At the PBEsol level, ScAlN$_2$ in No. 160 (ε_[1$\bar{1}$00] = +1%, uniaxial) shows a calculated band gap of 2.87 eV.

According to r2SCAN, Cs$_2$AgSbCl$_6$ double perovskite in No. 225 has a calculated band gap of 1.62 eV.